Formula	Space group	Theory	Interband ε2 (0.5 eV)	Interband ε2 (0.75 eV)	Interband ε2 (1 eV)	Interband ε2 (1.25 eV)	Interband ε2 (1.5 eV)	Interband ε2 (2 eV)
Hf$_{2}$V$_{3}$Ni	R-3m, #166	r2SCAN	89	73	49	46	37	26